* Ta3Be2 (P4/mbm, No. 127): DFT-r2SCAN density ρ 13.24 g/cc, decomposition energy ΔE_d (compound minus competing phases) -4 meV per atom, cohesion energy 6.50 eV atom⁻¹, density of states at the Fermi energy 0.69 per eV per atom [experiment: density = 13.27 g/cm³ (X-ray density)]